We ran PBEsol ΔSCF on r²SCAN+rVV10 geometries on a C atom (in C9H17N2O3Zr; bonded to 3 H and N; one of 3 alike) of the adsorbed product of the step O-Zr(C5H5)(NMe2)2* + O3 → O-Zr(C5H5)(NMe2)(NMeCH2-OOOH)* (earlier: ZrCp(NMe2)3 binds at O-H and loses NMe2 as HNMe2) on α-cristobalite SiO2(101) surface with 4.9 single silanol groups per nm² (adsorbed at a surface density of 0.61 × 10¹⁴ per cm²) (remark: its lab check passed, but had no case like this; the product may have lower forms) and found that its C 1s core-electron binding energy (CEBE) from the adsorbate-free substrate's vacuum level on a scale anchored to one measured line is 291.06 eV.
We ran PBEsol ΔSCF on r²SCAN+rVV10 geometries on a C atom (in C3H9Si; bonded to 3 H and Si; one of 3 alike) of reacted SiHMe3 (split into C3H9Si (on Ir) and H (on Ir)) on pristine Ir(111) (adsorbed at a surface density of 0.98 × 10¹⁴ per cm²) (remark: its lab check passed, but had no case like this; other products may be lower) and found that its C 1s binding energy (referenced to the Fermi level, calibrated to one measured line) is 282.96 eV.
When a C atom (in CH3; bonded to 3 H, and to 3 W of the surface; one of 2 alike) of reacted GaMe3 (split into CH3Ga (on W) and 2 × CH3 (on W)) on pristine W(110) (adsorbed at a surface density of 0.88 × 10¹⁴ per cm²) is calculated with PBEsol ΔSCF on r²SCAN+rVV10 geometries (remark: its lab check passed, but had no case like this; other products may be lower), the C 1s binding energy (referenced to the Fermi level, calibrated to one measured line) is 284.49 eV.
We ran HSE06 ΔSCF on r²SCAN+rVV10 geometries on a C atom (in C4H10AlO; bonded to H, O and 2 C) of the adsorbed product of the step O-H* + AlMe2(OiPr) → O-AlMe(OiPr)* + CH4 on hydroxyl-terminated α-Al2O3(0001) at a bridging OH coverage of 15.3 nm⁻² (adsorbed at a surface density of 0.73 × 10¹⁴ per cm²) (remark: its lab check passed, but had no case like this; the product may have lower forms) and found that its C 1s core-electron binding energy (CEBE) from the adsorbate-free substrate's vacuum level on a scale anchored to one measured line is 290.48 eV.
We ran RPBE ΔSCF on r²SCAN+rVV10 geometries on a C atom (in CHO2; bonded to H and 2 O) of reacted HCOOH (split into CHO2 (on Ti) and H (on N)) on pristine TiN (100) facet (adsorbed at a surface density of 0.86 × 10¹⁴ per cm²) (remark: its lab check passed, but had no case like this; other products may be lower) and found that its C 1s binding energy (referenced to the Fermi level, calibrated to one measured line) is 287.30 eV.
When a C atom (in C2H6N; bonded to 3 H and N; one of 2 alike) of the adsorbed product of the step SiMe3(NMe2) → SiMe3* + NMe2* on pristine Pt(111) (adsorbed at a surface density of 0.94 × 10¹⁴ per cm²) is calculated with r²SCAN ΔSCF on r²SCAN+rVV10 geometries (remark: its lab check passed, but had no case like this; the program warned about the relaxation's electronic state; the product may have lower forms), the C 1s binding energy (referenced to the Fermi level, calibrated to one measured line) is 284.77 eV.
When a C atom (in C4F5; bonded to 2 F and C, and to Ru of the surface) of reacted hexafluorobutadiene (split into F (on Ru) and C4F5 (on O and Ru)) on Ru(0001) slab with an ordered (2×2) overlayer of O adatoms in threefold hcp positions (¼ monolayer) (adsorbed at a surface density of 0.99 × 10¹⁴ per cm²) is calculated with r²SCAN ΔSCF on r²SCAN+rVV10 geometries (remark: its lab check passed, but had no case like this; other products may be lower), the C 1s binding energy (referenced to the Fermi level, calibrated to one measured line) is 287.11 eV.
When a C atom (bonded to 3 F and C; one of 2 alike) of intact adsorbed hexafluoroacetylacetone (enol) on adsorbate-free cubic-phase TaN(100) with structural distortion (adsorbed at a surface density of 0.65 × 10¹⁴ per cm²) is calculated with r²SCAN ΔSCF on r²SCAN+rVV10 geometries (remark: its lab check passed, but had no case like this; the thin slab distorts; the surface is metastable, as it has a lower form; the slab is probably too thin, so it may be 0.4 eV off), the C 1s binding energy (referenced to the Fermi level, calibrated to one measured line) is 292.35 eV.
We ran r²SCAN ΔSCF on r²SCAN+rVV10 geometries on a C atom (in C2H5S; bonded to 3 H and C) of reacted EtSH (split into C2H5S (on Co) and H (on Co)) on pristine Co(0001) (adsorbed at a surface density of 1.19 × 10¹⁴ per cm²) (remark: its lab check passed, but had no case like this; other products may be lower; the hole is probably overscreened in this small cell) and found that its C 1s binding energy (referenced to the Fermi level, calibrated to one measured line) is 284.82 eV.
When a C atom (in C7H9Ru; bonded to 3 C and Ru) of the adsorbed product of the step O-H* + Ru(EtCp)(dmpd) → O-Ru(EtCp)* + Hdmpd (dmpd = 2,4-dimethylpentadienyl) on hydroxylated monoclinic HfO2(-111), with 2.3 terminal OH and 2.3 bridging OH per nm² (coverage 0.76 per nm²) is calculated with HSE06 ΔSCF on r²SCAN+rVV10 geometries (remark: its lab check passed, but had no case like this; the product may have lower forms), the C 1s core-electron binding energy (CEBE) from the adsorbate-free substrate's vacuum level on a scale anchored to one measured line is 290.31 eV.
When a C atom (in C2H5; bonded to 3 H and C, and to Mo of the surface; one of 2 alike) of the adsorbed product of the step ZnEt* → Zn* + Et* (earlier: ZnEt2 dissociates at its bond to Et) on pristine Mo(110) (adsorbed at a surface density of 0.89 × 10¹⁴ per cm²) is calculated with RPBE ΔSCF on r²SCAN+rVV10 geometries (remark: its lab check passed, but had no case like this; the product may have lower forms), the C 1s binding energy (referenced to the Fermi level, calibrated to one measured line) is 285.12 eV.
When a C atom (in C11H21O2; bonded to H and 2 C) of reacted 2,2,6,6-tetramethyl-3,5-heptanedione (enol) (turned into C11H21O2 (with H from the slab, on Si)) on silicon (100) surface in the 2×1 reconstruction with one hydrogen atom bonded to each dimer atom (adsorbed at a surface density of 0.42 × 10¹⁴ per cm²) is calculated with r²SCAN ΔSCF on r²SCAN+rVV10 geometries (remark: its lab check passed, but had no case like this; other products may be lower), the C 1s core-electron binding energy (CEBE) from the adsorbate-free substrate's vacuum level on a scale anchored to one measured line is 288.39 eV.
We ran r²SCAN ΔSCF on r²SCAN+rVV10 geometries on a C atom (bonded to 3 H and C; one of 4 alike) of gaseous bis(1-dimethylamino-2-methyl-2-propoxo)tin (Sn(dmamp)2) (molecule in isolation) and found that its C 1s CEBE (vs. vacuum, calibrated to one measured line) is 289.72 eV, its C 1s binding energy shift relative to C bonded to 4 H in gas-phase CH4 is -1.12 eV, its initial-state component of the C 1s binding energy shift with respect to C coordinated by 4 H atoms in gaseous CH4 is -0.17 eV and its C 1s final-state shift (screening part only) vs. C bonded to 4 H in CH4(g) is -0.95 eV.
We ran PBEsol ΔSCF on r²SCAN+rVV10 geometries on a C atom (in CH3; bonded to 3 H, and to 3 Cu of the surface; one of 2 alike) of reacted InMe3 (split into CH3In (on Cu) and 2 × CH3 (on Cu)) on pristine Cu(111) (adsorbed at a surface density of 1.14 × 10¹⁴ per cm²) (remark: its lab check passed, but had no case like this; other products may be lower) and found that its C 1s binding energy (referenced to the Fermi level, calibrated to one measured line) is 283.85 eV.
We ran r²SCAN ΔSCF on r²SCAN+rVV10 geometries on a C atom (in C5H9N2, which has no bond to the surface; bonded to 3 H and N; one of 2 alike) of reacted 1,3-dimethylimidazol-2-ylidene (turned into C5H9N2 (with H from the slab, with no bond to the surface)) on Si0.5Ge0.5(100)-(2×1), with one H on each dimer atom (coverage 0.82 per nm²) (remark: one random arrangement of the alloy; other products may be lower) and found that its C 1s core-electron binding energy (CEBE) from the adsorbate-free substrate's vacuum level on a scale anchored to one measured line is 291.07 eV.
When a C atom (in C9H24N3Zr; bonded to 2 H, N and C; one of 3 alike) of the adsorbed product of the step O-H* + Zr(NEtMe)4 → O-Zr(NEtMe)3* + HNEtMe on ZrO2(-111) (monoclinic, hydroxylated, bridging OH at 4.5 nm⁻²) (adsorbed at a surface density of 0.75 × 10¹⁴ per cm²) is calculated with HSE06 ΔSCF on r²SCAN+rVV10 geometries (remark: its lab check passed, but had no case like this; the product may have lower forms), the C 1s core-electron binding energy (CEBE) from the adsorbate-free substrate's vacuum level on a scale anchored to one measured line is 290.22 eV.
We ran HSE06 ΔSCF on r²SCAN+rVV10 geometries on a C atom (bonded to 3 H and Zr) of gaseous methoxo(methyl)bis(methylcyclopentadienyl)zirconium (Zr(MeCp)2Me(OMe)) (molecule in isolation) (remark: its lab check passed, but lacked some of these elements) and found that its C 1s CEBE (vs. vacuum, calibrated to one measured line) is 288.16 eV and its C 1s binding energy shift relative to C bonded to 4 H in gas-phase CH4 is -2.68 eV.
When a C atom (bonded to 2 C and N) of intact adsorbed aniline on bare MgO(100) (coverage 0.71 per nm²) is calculated with PBEsol ΔSCF on r²SCAN+rVV10 geometries, the C 1s core-electron binding energy (CEBE) from the adsorbate-free substrate's vacuum level on a scale anchored to one measured line is 291.02 eV.
When a C atom (bonded to 2 H and 2 C; one of 2 alike) of intact adsorbed Ru(EtCp)2 on bare Rh(111) (coverage 1.01 per nm²) is calculated with r²SCAN ΔSCF on r²SCAN+rVV10 geometries (remark: its lab check passed, but had no case like this; partly dissociated, with a bond stretched by over 18%), the C 1s binding energy (referenced to the Fermi level, calibrated to one measured line) is 284.94 eV.
When a C atom (bonded to 3 H and C; one of 6 alike) of gaseous triisopropoxyborane (B(OiPr)3) (molecule in isolation) is calculated with RPBE ΔSCF on r²SCAN+rVV10 geometries, the C 1s CEBE (vs. vacuum, calibrated to one measured line) is 290.25 eV and the C 1s binding energy shift relative to C bonded to 4 H in gas-phase CH4 is -0.59 eV.
We ran r²SCAN ΔSCF on r²SCAN+rVV10 geometries on a C atom (bonded to 3 H and C; one of 2 alike) of intact adsorbed AlMe2(OiPr) on am-InGaZnO4 with a surface OH concentration of 6.9 per nm² (adsorbed at a surface density of 0.86 × 10¹⁴ per cm²) (remark: its lab check passed, but had no case like this; one small patch, and a learned potential made the glass; the surface is metastable, as it has a lower form; a bond of the surface opens) and found that its C 1s core-electron binding energy (CEBE) from the adsorbate-free substrate's vacuum level on a scale anchored to one measured line is 289.42 eV.
We ran HSE06 ΔSCF on r²SCAN+rVV10 geometries on a C atom (bonded to 3 H and Sb; one of 3 alike) of gaseous trimethylantimony (SbMe3) (isolated molecule) (remark: its lab check passed, but lacked some of these elements) and found that its C 1s CEBE (vs. vacuum, calibrated to one measured line) is 289.79 eV and its C 1s binding energy shift relative to C bonded to 4 H in gas-phase CH4 is -1.05 eV.
We ran PBEsol ΔSCF on r²SCAN+rVV10 geometries on a C atom (bonded to H, O and 2 C; one of 3 alike) of gaseous triisopropoxoaluminium (Al(OiPr)3) (molecule in isolation) (remark: its lab check passed, but lacked some of these elements) and found that its C 1s CEBE (vs. vacuum, calibrated to one measured line) is 291.97 eV and its C 1s binding energy shift relative to C bonded to 4 H in gas-phase CH4 is 1.13 eV.
We ran PBEsol ΔSCF on r²SCAN+rVV10 geometries on a C atom (in C10H14IrO4; bonded to 3 H and C; one of 4 alike) of the adsorbed product of the step N-H* + Ir(acac)3 → N-Ir(acac)2* + Hacac on β-Si3N4(0001) with 6.0 NH2 and 6.0 NH per nm² (coverage 0.67 per nm²) (remark: its lab check passed, but had no case like this; the product may have lower forms) and found that its C 1s core-electron binding energy (CEBE) from the adsorbate-free substrate's vacuum level on a scale anchored to one measured line is 289.78 eV.